| Compound | Space group | Case | Theory | Remark | Highest zone-center phonon frequency [cm⁻¹] |
|---|---|---|---|---|---|
| cubic CsPbBr3 | Pm-3m, #221 | - | CHGNet 0.3.0 (machine-learned potential) | without LO-TO splitting | 97 |
| intermetallic Be3In | P-6m2, #187 | - | DFT-PBEsol | without LO-TO splitting | 598 |
| 1T-HfSe2 | - | +3% equibiaxial strain in (0001) | DFT (LDA) | without LO-TO splitting | 205 |
| Pb7SnS4Se4 | Cmmm, #65 | - | DFT-PBEsol | without LO-TO splitting | 214 |